Calculated properties

compound & case & functional & remark & result \\
\hline
amino-functionalized HfO2(001) (monoclinic phase, μ-NH2 coverage 3.8/nm², μ-OH coverage 3.8/nm²) & reaction N-H* + MoO2Cl2 → N-MoO2Cl* + HCl at a full inhibitor layer of aniline (bound by aniline + NH2* → C6H6N* + NH3; 3.8 per nm²), less one molecule per cell,, 1.06 nm² cell, gas at 10 Pa & transition-state theory on ωB97M-V//r2SCAN+rVV10 & not checked against measurements; an unconfirmed saddle; the slab has a lower form; with estimated vibrations & log10 of the net rate per site in s⁻¹, ignoring competing reactions (250 °C) 4.2; log10 of the net rate per site in s⁻¹, ignoring competing reactions (400 °C) 4.1; log10 of the net rate per site in s⁻¹, ignoring competing reactions (550 °C) 3.8 \\
clean (100) surface of TiN & reaction Ru(EtCp)(NC4H4) → Ru(EtCp)* + NC4H4* (Ru(EtCp)(NC4H4) = (ethylcyclopentadienyl)(pyrrolyl)ruthenium) at a full inhibitor layer of butanethiol (bound by BuSH → C4H9S* + ½ H2; 5.6 per nm²), 1.78 nm² cell & r2SCAN+rVV10 & not checked against measurements; from a constrained structure, not a true saddle; the inhibitors move aside, over an unknown barrier; the reference layer relaxed to a lower form & transition-state energy (relative to the separated reactants) 6.56 eV; shift of the transition-state energy by the inhibitor (inhibited less uninhibited surface, each at its best site) 7.10 eV \\
clean (110) facet of W & tris(tert-butoxy)(hydroxy)silane adsorbed on a full inhibitor layer of butanethiol (bound by BuSH → C4H9S* + ½ H2; 6.1 per nm²), 1.48 nm² cell, gas at 10 Pa & transition-state theory on rev-vdW-DF2//r2SCAN+rVV10 & not checked against measurements; with estimated vibrations & log10 of the equilibrium fractional coverage by the intact molecule, ignoring reactions (250 °C) -11.3 \\
SiO2 (amorphous, dried, strained exposed Si, 1.4 free OH/nm²) & reaction O-H* + Hf(NEtMe)4 → O-Hf(NEtMe)3* + HNEtMe (Hf(NEtMe)4 = tetrakis(ethylmethylamido)hafnium), 1.45 nm² cell, gas at 10 Pa & transition-state theory on ωB97M-V//r2SCAN+rVV10 & r2SCAN+rVV10 missed its lab check on sticking probabilities; no saddle was found; one patch of a glass that a learned potential made; the path is probably at a poor site; the slab has a lower form & log10 of the net rate per site in s⁻¹, ignoring competing reactions (150 °C) -1.4; log10 of the net rate per site in s⁻¹, ignoring competing reactions (250 °C) 2.3; log10 of the net rate per site in s⁻¹, ignoring competing reactions (350 °C) 3.9; log10 of the net rate per site in s⁻¹, ignoring competing reactions (450 °C) 4.0 \\